DFT results

crystal  symmetry  case  theory  result
CoSn2  I4/mcm  (101) surface, 10.2 Å film  DFT (PBEsol)  work function φ 4.4 eV
YB  Cmcm  neutral H at an interstitial site, 36-atom cell, B-rich  DFT (PBEsol)  formation enthalpy -0.8 eV
W2SeTe3  P2/m  sheet, 4 layers  r2SCAN+rVV10  computed minimum direct energy gap 1.105 eV
La5Tl3  C2/c  neutral native Tl interstitial, 32-atom cell  hybrid DFT (HSE06)  near-Fermi-level density of states (DOS, window half-width ≈ 0.4 eV) 0.683 states/eV per atom
Ga2S2Te  R-3m  -  LDA (VWN)  near-Fermi-level density of states (DOS, window half-width ≈ 0.2 eV) 0.245 states/eV per atom
ordered MoSe1.5Te0.5  Pm  W-for-Mo substitution (next to 2 Mo, 5 Se and 1 Te), 1 in 8  r2SCAN+D3(BJ)  near-Fermi-level density of states (DOS, window half-width ≈ 0.4 eV) 0.245 states/eV per atom
Rh2Ir3Pt3  C222  -  hybrid DFT (HSE06)  near-Fermi-level density of states (DOS, window half-width ≈ 0.4 eV) 0.874 states/eV per atom; Voigt–Reuss–Hill shear modulus 159.0 GPa; Hill-averaged Young's modulus 410.7 GPa; maximum phonon frequency at Γ (simulation cell) 228.5 1/cm; formation energy referenced to the I4/mmm phases of RhPt3 and RhIr3 32.08 meV atom⁻¹; VRH Poisson's ratio 0.292
tin arsenide  R3m  two-dimensional (2D) nanosheet, 1 layer  DFT (LDA)  EA 4.1 eV